When Sc3S2 (R-3m) is calculated with SCAN+rVV10 (remark: doubtful: it includes the strain energy of another functional's geometry), the formation energy from the elements is -1.75 eV per atom.